DFT results

[PBEsol] TiTa2W3 (P2/m), +2.4% biaxial strain in the (100) plane: volume = 17 Å³ per atom
[SevenNet-l3i5 (machine-learned potential)] monoclinic ordered Cd0.25Zn0.75O (Cm), (001)-plane biaxial strain: +2.25%: volume = 14 Å³ per atom
[PET-OMat-S (machine-learned potential)] trigonal PbSi5C5Sn (P3m1): volume = 14 Å³ per atom
[PBEsol] Cs2O6IBr (Cm), -2% biaxial strain in the (001) plane: volume = 19 Å³ per atom